Computed values

Within DFT-r2SCAN, Ti2CuAs3 in P-4m2 is found to have an As 4p electron count per atom (filled states) of 3.7 and a DOS-weighted average of E − EF over occupied As 4p states of -3.26 eV. monoclinic YCuF5 in C2/c was studied in r2SCAN+U, where its Y 4d electron count per atom (filled states) equals 0.9, its occupied Y 4d band center relative to the valence band maximum equals -3.20 eV, its Cu 3d electron count per atom (filled states) equals 9.1, its occupied Cu 3d band center relative to the valence band maximum equals -2.58 eV, its F 2p electron count per atom (filled states) equals 5.6 and its occupied F 2p band center relative to the valence band maximum equals -2.66 eV. Within DFT-r2SCAN, hexagonal ZrPdZn4 in P6/mmm is found to have a Zr 4d electron count per atom (filled states) of 3.7, a DOS-weighted average of E − EF over occupied Zr 4d states of -2.04 eV, a Pd 4d electron count per atom (filled states) of 9.5, a DOS-weighted average of E − EF over occupied Pd 4d states of -3.35 eV, a Zn 3d electron count per atom (filled states) of 10 and a DOS-weighted average of E − EF over occupied Zn 3d states of -7.56 eV. Within DFT-r2SCAN, triclinic SrZr(PO4)2 in P-1 is found to have a Zr 4d electron count per atom (filled states) of 1.7, an occupied Zr 4d band center relative to the valence band maximum of -3.95 eV, a P 3p electron count per atom (filled states) of 1.0, an occupied P 3p band center relative to the valence band maximum of -4.82 eV, an O 2p electron count per atom (filled states) of 5.0 and an occupied O 2p band center relative to the valence band maximum of -2.57 eV. Within DFT-r2SCAN, SrAgP in P63/mmc is found to have an Ag 4d electron count per atom (filled states) of 9.8, an occupied Ag 4d band center relative to the valence band maximum of -5.57 eV, a P 3p electron count per atom (filled states) of 4.7 and an occupied P 3p band center relative to the valence band maximum of -2.87 eV. tetragonal Y5Rh2Ga in I4/mcm was studied in DFT-r2SCAN, where its Y 4d electron count per atom (filled states) equals 1.9, its DOS-weighted average of E − EF over occupied Y 4d states equals -1.92 eV, its Rh 4d electron count per atom (filled states) equals 8.4, its DOS-weighted average of E − EF over occupied Rh 4d states equals -2.63 eV, its Ga 4s electron count per atom (filled states) equals 1.2 and its DOS-weighted average of E − EF over occupied Ga 4s states equals -6.23 eV. Within DFT-r2SCAN, tetragonal TiV4Si3 in I4/mcm is found to have a Ti 3d electron count per atom (filled states) of 3.1, a DOS-weighted average of E − EF over occupied Ti 3d states of -1.78 eV, a V 3d electron count per atom (filled states) of 4.0, a DOS-weighted average of E − EF over occupied V 3d states of -1.81 eV, a Si 3p electron count per atom (filled states) of 3.1 and a DOS-weighted average of E − EF over occupied Si 3p states of -3.69 eV. Within r2SCAN+rVV10, tetragonal Cd2AuGaTe4 in I-42m is found to have a Ga 4p electron count per atom (filled states) of 1.9, a Te 5s electron count per atom (filled states) of 1.8, an occupied Te 5s band center relative to the valence band maximum of -11.48 eV, a Te 5p electron count per atom (filled states) of 4.7 and an occupied Te 5p band center relative to the valence band maximum of -2.80 eV.